Compound; System; Functional; Remark; Result
reaction of Zn(OH)(H₂O)₂-OIn(OH)₂(H₂O) with H2C2O4 in water breaking the Zn-O bond (cluster model of an In, Ga, Zn or Sn oxide such as IGZO or ITO); 3 additional explicit water molecules, 1 M etchant, pathway in which the metal first binds the incoming group; LC-ωPBE-D3(BJ)/SMD//B3LYP-D4; "this method missed its lab check; the change with temperature is unreliable; the metal has fewer neighbors than in many solids, so may react far more easily than its film; the metal may hold too few waters; ωB97M-V's barriers on metals are below measured ones; forms with a further bridge, which can be much lower, were left out"; base-10 logarithm of the per-bond Eyring rate in s⁻¹ at 80 °C and an etchant concentration of 1 mol L⁻¹ 8.2
aqueous-phase reaction of NH₂O⁻ with GeH₂(OH)-GeH₃ (Ge cluster model) that breaks the Ge-Ge bond; 3 additional explicit H₂O, etchant at 1 mol L⁻¹, associative reaction path; r2SCAN-D4/SMD//B3LYP-D4; "this method missed its lab check; the change with temperature is unreliable; ωB97M-V's barriers for Ge and SiGe are far above those from measured etch rates"; base-10 logarithm of the per-bond Eyring rate in s⁻¹ at 80 °C and an etchant concentration of 1 mol L⁻¹ 1.8
aqueous cleavage of the Si-C bond of Si(OH)2-CH2 in the ring Si(OH)2CH2(SiH2CH2) (a cluster model of SiC or SiCO) by water; direct reaction in pure water with 3 more waters included explicitly, no intermediate adduct; ωB97M-V/C-PCM//B3LYP-D4; "this method missed its lab check; the change with temperature is unreliable"; "common logarithm of the transition-state theory (TST) rate per bond per second in pure water at 80 °C -7.6; common logarithm of the transition-state theory (TST) rate per bond per second in pure water at 160 °C -5.6"
the aqueous cleavage of the Si-Si bond of SiH3-SiH3 (a cluster model of silicon) by OH⁻; 1 further explicit water, etchant at 1 mol/L, associative path; r2SCAN-D4/SMD//B3LYP-D4; "this method missed its lab check; the change with temperature is unreliable; with so few waters the barrier may be far off"; base-10 logarithm of the per-bond Eyring rate in s⁻¹ at 80 °C and an etchant concentration of 1 mol L⁻¹ 6.7
aqueous Ge-O scission with H₃PO₄ as the etching species (Ge(OH)₃-OGe(OH)₃ cluster for GeO₂); 6 additional explicit H₂O, etchant at 1 mol L⁻¹, associative reaction path; PBE0-D3(BJ)/SMD//B3LYP-D4; "this method missed its lab check; the change with temperature is unreliable; B3LYP-D4 and ωB97M-V disagree, so the saddle may be misplaced"; "base-10 logarithm of the per-bond Eyring rate in s⁻¹ at 80 °C and an etchant concentration of 1 mol L⁻¹ 5.2; base-10 logarithm of the per-bond Eyring rate in s⁻¹ at 160 °C and an etchant concentration of 1 mol L⁻¹ 4.2"
the aqueous cleavage of the Al-N bond of Al(OH)2(H2O)-NHAl(OH)2(H2O) (a cluster model of AlN) by HBr; 3 further explicit waters, etchant at 1 mol/L, its parts already together, a path on which the metal first binds the new group; LC-ωPBE-D3(BJ)/SMD//B3LYP-D4; "this method missed its lab check; the change with temperature is unreliable; the metal has fewer neighbors than in many solids, so may react far more easily than its film; the metal may hold too few waters; ωB97M-V's barriers on metals are below measured ones; forms with a further bridge, which can be much lower, were left out"; log10 of the Eyring rate constant per bond (s⁻¹) at 80 °C and 1 M preassociated etchant 1.1
Si-Si bond cleavage in SiH(SiH₃)₂-SiH₃ (a cluster model of silicon) by OH⁻ in aqueous solution; without additional explicit water molecules, etchant 1 mol L⁻¹, associative route; LC-ωPBE-D3(BJ)/SMD//B3LYP-D4; "this method missed its lab check; the change with temperature is unreliable; with so few waters the barrier may be far off"; base-10 logarithm of the per-bond Eyring rate in s⁻¹ at 80 °C and an etchant concentration of 1 mol L⁻¹ 6.6
aqueous-phase scission of the silicon–oxygen bond in SiF₃-OSi(OH)₃ (a molecular model for SiO₂) by the OH⁻ ion; with 1 more explicit water and 1 M etchant, adduct-forming associative path; DLPNO-CCSD(T)/CBS//B3LYP-D4 plus ωB97M-V/SMD solvation; "this method missed its lab check; the change with temperature is unreliable; with so few waters the barrier may be far off"; base-10 logarithm of the per-bond Eyring rate in s⁻¹ at 80 °C and an etchant concentration of 1 mol L⁻¹ -1.8
aqueous oxidation of the Si-H bond of Si(OSiH3)(SiH3)2-H (a cluster model of silicon's native oxide) by peracetic acid with HF; stepwise oxidation mechanism, with 3 additional explicit waters, etchant as a preformed complex at 1 M; LC-ωPBE-D3(BJ)/SMD//B3LYP-D4; "this method missed its lab check; the change with temperature is unreliable"; log10 of the Eyring rate constant per bond (s⁻¹) at 80 °C and 1 M preassociated etchant -6.6
SiF₃-Si(SiH₃)(GeH₃)₂ SiGe cluster model with its Si-Si bond oxidized by peroxyacetic acid in aqueous solution; 3 extra explicit H2O, [etchant] = 1 M, multistep oxidation pathway; r2SCAN-D4/SMD//B3LYP-D4; "this method missed its lab check; the change with temperature is unreliable"; base-10 logarithm of the per-bond Eyring rate in s⁻¹ at 80 °C and an etchant concentration of 1 mol L⁻¹ 6.6
NH₃-assisted hydrolysis of the Si–N bond in the silicon oxynitride cluster model Si(OSiH₃)(NH₂)₂-NHSiH₃ in aqueous solution; 3 additional explicit H₂O, etchant at 1 mol L⁻¹, associative reaction path; PBE0-D3(BJ)/SMD//B3LYP-D4; "this method missed its lab check; the change with temperature is unreliable; probably overstates the barrier, as another protonated group would leave first; ωB97M-V's Si-N barriers are far below those from measured etch rates"; base-10 logarithm of the per-bond Eyring rate in s⁻¹ at 80 °C and an etchant concentration of 1 mol L⁻¹ 4.0
the aqueous cleavage of the Si-O bond of SiF3-OSiH3 (a cluster model of SiO2) by acid hydrolysis with H3O⁺; 4 further explicit waters, etchant at 1 mol/L, associative path; r2SCAN-D4/SMD//B3LYP-D4; "this method missed its lab check; the change with temperature is unreliable; probably too high, as the hydronium must stay beside the bond"; "base-10 logarithm of the per-bond Eyring rate in s⁻¹ at 80 °C and an etchant concentration of 1 mol L⁻¹ 4.6; base-10 logarithm of the per-bond Eyring rate in s⁻¹ at 160 °C and an etchant concentration of 1 mol L⁻¹ 4.4"
aqueous cleavage of the Sn-O bond of Sn(CH3)2(OH)-OSn(OH)2CH3 (a cluster model of a tin-oxo resist) by H2O2 (keeping its O-O bond); 3 additional explicit water molecules, 1 M etchant, pathway in which the metal first binds the incoming group; r2SCAN-D4/SMD//B3LYP-D4; "this method missed its lab check; the change with temperature is unreliable; rough, as its top isn't a saddle; the metal has fewer neighbors than in many solids, so may react far more easily than its film; the metal may hold too few waters; ωB97M-V's barriers on metals are below measured ones; forms with a further bridge, which can be much lower, were left out"; base-10 logarithm of the per-bond Eyring rate in s⁻¹ at 80 °C and an etchant concentration of 1 mol L⁻¹ 9.5
Ge–Si bond cleavage in GeH(SiH₃)(OH)-SiH₃ (a cluster model of SiGe) by aqueous F⁻ in the presence of NH₄⁺; 3 additional explicit water molecules, 1 M preassociated etchant, direct pathway without adduct formation; LC-ωPBE-D3(BJ)/SMD//B3LYP-D4; "this method missed its lab check; the change with temperature is unreliable; rough, as its top isn't a saddle; ωB97M-V's barriers for Ge and SiGe are far above those from measured etch rates"; log10 of the Eyring rate constant per bond (s⁻¹) at 80 °C and 1 M preassociated etchant -11.0
aqueous-phase scission of the silicon–oxygen bond in Si(OSiH₃)F₂-OSiH₃ (a molecular model for SiO₂) by the OH⁻ ion; 2 additional explicit H₂O, etchant at 1 mol L⁻¹, associative reaction path; ωB97M-V/C-PCM//B3LYP-D4; "this method missed its lab check; the change with temperature is unreliable"; base-10 logarithm of the per-bond Eyring rate in s⁻¹ at 80 °C and an etchant concentration of 1 mol L⁻¹ 3.9
the aqueous cleavage of the Si-H bond of SiH3-H by HF2⁻ with NH4⁺; 3 further explicit waters, etchant at 1 mol/L, its parts already together, associative path; r2SCAN-D4/SMD//B3LYP-D4; "this method missed its lab check; the change with temperature is unreliable"; log10 of the Eyring rate constant per bond (s⁻¹) at 80 °C and 1 M preassociated etchant 1.8
aqueous cleavage of the Si-O bond of Si(OH)3-OPO(OH)2 (a cluster model of phosphosilicate glass) by HF2⁻ with NH4⁺; microsolvated by 3 additional H2O, c(preassociated etchant) = 1 mol/L, associative path; LC-ωPBE-D3(BJ)/SMD//B3LYP-D4; "this method missed its lab check; the change with temperature is unreliable"; log10 of the Eyring rate constant per bond (s⁻¹) at 80 °C and 1 M preassociated etchant 7.4
Si–H bond oxidation in Si(OH)₃-H by aqueous ClO⁻; 3 extra explicit H2O, [etchant] = 1 M, multistep oxidation pathway; DLPNO-CCSD(T)/CBS//B3LYP-D4 plus ωB97M-V/SMD solvation; "this method missed its lab check; the change with temperature is unreliable; only the oxidant's O transfer was searched, and its Cl transfer may be much faster"; base-10 logarithm of the per-bond Eyring rate in s⁻¹ at 80 °C and an etchant concentration of 1 mol L⁻¹ 0.8
Ge–F bond cleavage in Ge(OH)₃-F by HF in aqueous solution; 3 additional explicit H₂O, etchant at 1 mol L⁻¹, associative reaction path; PBE0-D3(BJ)/SMD//B3LYP-D4; "this method missed its lab check; the change with temperature is unreliable"; base-10 logarithm of the per-bond Eyring rate in s⁻¹ at 80 °C and an etchant concentration of 1 mol L⁻¹ 7.4
aqueous cleavage of the Si-H bond of Si(OSiH3)(SiH3)2-H (a cluster model of silicon's native oxide) by F⁻ with NH4⁺; microsolvated by 3 additional H2O, c(preassociated etchant) = 1 mol/L, associative path; r2SCAN-D4/SMD//B3LYP-D4; "this method missed its lab check; the change with temperature is unreliable"; log10 of the Eyring rate constant per bond (s⁻¹) at 80 °C and 1 M preassociated etchant 2.6
breaking of the Si-N bond by H₂PO₄⁻(aq) in SiN_x modeled as the cluster Si(NH₂)₂(OH)-NH₂; 3 additional explicit H₂O, etchant at 1 mol L⁻¹, associative reaction path; LC-ωPBE-D3(BJ)/SMD//B3LYP-D4; "this method missed its lab check; the change with temperature is unreliable; ωB97M-V's Si-N barriers are far below those from measured etch rates"; "base-10 logarithm of the per-bond Eyring rate in s⁻¹ at 80 °C and an etchant concentration of 1 mol L⁻¹ 8.1; base-10 logarithm of the per-bond Eyring rate in s⁻¹ at 160 °C and an etchant concentration of 1 mol L⁻¹ 7.2"
Si–N bond cleavage in the silicon nitride cluster model Si(NH₂)₂(OH)-NH₂ by F⁻ with NH₄⁺ in aqueous solution; microsolvated by 3 additional H2O, c(preassociated etchant) = 1 mol/L, associative path; DLPNO-CCSD(T)/CBS//B3LYP-D4 plus ωB97M-V/SMD solvation; "this method missed its lab check; the change with temperature is unreliable; ωB97M-V's Si-N barriers are far below those from measured etch rates"; log10 of the Eyring rate constant per bond (s⁻¹) at 80 °C and 1 M preassociated etchant 6.6
the aqueous cleavage of the Ti-O bond of Ti(OH)3-OTi(OH)3 (a cluster model of TiO2) by Cl⁻; 3 further explicit waters, etchant at 1 mol/L, a path on which the metal first binds the new group; PBE0-D3(BJ)/SMD//B3LYP-D4; "this method missed its lab check; the change with temperature is unreliable; the metal has fewer neighbors than in many solids, so may react far more easily than its film; the metal may hold too few waters; ωB97M-V's barriers on metals are below measured ones; forms with a further bridge, which can be much lower, were left out"; base-10 logarithm of the per-bond Eyring rate in s⁻¹ at 80 °C and an etchant concentration of 1 mol L⁻¹ 1.7
aqueous-phase scission of the titanium–oxygen bond in Ti(OH)₂F-OTi(OH)₃ (a molecular model for TiO₂) by the HF₂⁻ ion; 3 additional explicit water molecules, 1 M etchant, pathway in which the metal first binds the incoming group; LC-ωPBE-D3(BJ)/SMD//B3LYP-D4; "this method missed its lab check; the metal has fewer neighbors than in many solids, so may react far more easily than its film; the metal may hold too few waters; ωB97M-V's barriers on metals are below measured ones; forms with a further bridge, which can be much lower, were left out"; base-10 logarithm of the per-bond Eyring rate in s⁻¹ at 25 °C and an etchant concentration of 1 mol L⁻¹ 4.0
aqueous-phase scission of the aluminum–oxygen bond in Al(OH)₂(H₂O)-OAl(OH)₂(H₂O) (a molecular model for Al₂O₃) by the H₂PO₄⁻ ion; 3 additional explicit water molecules, 1 M etchant, pathway in which the metal first binds the incoming group; PBE0-D3(BJ)/SMD//B3LYP-D4; "this method missed its lab check; the change with temperature is unreliable; the metal has fewer neighbors than in many solids, so may react far more easily than its film; the metal may hold too few waters; ωB97M-V's barriers on metals are below measured ones; forms with a further bridge, which can be much lower, were left out"; "base-10 logarithm of the per-bond Eyring rate in s⁻¹ at 80 °C and an etchant concentration of 1 mol L⁻¹ 9.5; base-10 logarithm of the per-bond Eyring rate in s⁻¹ at 160 °C and an etchant concentration of 1 mol L⁻¹ 10.1"
aqueous-phase scission of the molybdenum–oxygen bond in MoO₂(OH)-OMoO₂OH (a molecular model for MoO₃) by the OH⁻ ion; microsolvated with 1 extra H2O, 1 mol·L⁻¹ etchant, hydrolysis mechanism; r2SCAN-D4/SMD//B3LYP-D4; "this method missed its lab check; the change with temperature is unreliable; the metal has fewer neighbors than in many solids, so may react far more easily than its film; the metal may hold too few waters; with so few waters the barrier may be far off; ωB97M-V's barriers on metals are below measured ones; forms with a further bridge, which can be much lower, were left out"; base-10 logarithm of the per-bond Eyring rate in s⁻¹ at 80 °C and an etchant concentration of 1 mol L⁻¹ 10.1
wet-etch step in which HF and H₃O⁺ in water jointly break the Al-N bond of the AlN cluster model Al(OH)F(H₂O)-NHAl(OH)₂(H₂O); 3 additional explicit water molecules, 1 M preassociated etchant, incoming ligand binds to the metal first; LC-ωPBE-D3(BJ)/SMD//B3LYP-D4; "this method missed its lab check; the change with temperature is unreliable; the metal has fewer neighbors than in many solids, so may react far more easily than its film; the metal may hold too few waters; ωB97M-V's barriers on metals are below measured ones; forms with a further bridge, which can be much lower, were left out"; log10 of the Eyring rate constant per bond (s⁻¹) at 80 °C and 1 M preassociated etchant 4.4
aqueous oxidation of the Ge-Ge bond of GeH3-GeH3 (a cluster model of germanium) by H2O2; oxidation in a single elementary step, 1 molar etchant, 3 more waters included explicitly; LC-ωPBE-D3(BJ)/SMD//B3LYP-D4; "this method missed its lab check; the change with temperature is unreliable; ωB97M-V's barriers for Ge and SiGe are far above those from measured etch rates"; base-10 logarithm of the per-bond Eyring rate in s⁻¹ at 80 °C and an etchant concentration of 1 mol L⁻¹ -17.4
wet acid-etch step hydrolysing the Hf-O bond of HfF₃-OSi(OH)₃, a cluster model of Hf silicate, with H₃O⁺ in water; 3 more waters included explicitly, 1 mol dm⁻³ etchant, proceeds by hydrolysis; ωB97M-V/C-PCM//B3LYP-D4; "this method missed its lab check; the change with temperature is unreliable; B3LYP-D4 and ωB97M-V disagree, so the saddle may be misplaced; the metal has fewer neighbors than in many solids, so may react far more easily than its film; the metal may hold too few waters; ωB97M-V's barriers on metals are below measured ones; forms with a further bridge, which can be much lower, were left out"; "base-10 logarithm of the per-bond Eyring rate in s⁻¹ at 80 °C and an etchant concentration of 1 mol L⁻¹ 12.9; base-10 logarithm of the per-bond Eyring rate in s⁻¹ at 160 °C and an etchant concentration of 1 mol L⁻¹ 13.0"
aqueous-phase scission of the molybdenum–oxygen bond in MoO₂(OH)-OMoO₂OH (a molecular model for MoO₃) by the HF₂⁻ ion; 6 additional explicit water molecules, 1 M etchant, pathway in which the metal first binds the incoming group; PBE0-D3(BJ)/SMD//B3LYP-D4; "this method missed its lab check; the change with temperature is unreliable; the metal has fewer neighbors than in many solids, so may react far more easily than its film; the metal may hold too few waters; ωB97M-V's barriers on metals are below measured ones; forms with a further bridge, which can be much lower, were left out"; base-10 logarithm of the per-bond Eyring rate in s⁻¹ at 80 °C and an etchant concentration of 1 mol L⁻¹ 8.4
the aqueous cleavage of the Si-C bond of Si(OH)2F-CH3 (a cluster model of a low-k organosilicate) by HF with H3O⁺; 3 further explicit waters, etchant at 1 mol/L, its parts already together, associative path; ωB97M-V/C-PCM//B3LYP-D4; "this method missed its lab check; the change with temperature is unreliable"; log10 of the Eyring rate constant per bond (s⁻¹) at 80 °C and 1 M preassociated etchant -11.9
aqueous-phase Si–O bond cleavage of Si(NH₂)(OH)₂–OSiH₃ (silicon oxynitride cluster) by HF₂⁻ in the presence of NH₄⁺; microsolvated by 3 additional H2O, c(preassociated etchant) = 1 mol/L, associative path; PBE0-D3(BJ)/SMD//B3LYP-D4; "this method missed its lab check; the change with temperature is unreliable; probably overstates the barrier, as another protonated group would leave first; a lower path may exist"; log10 of the Eyring rate constant per bond (s⁻¹) at 80 °C and 1 M preassociated etchant 3.5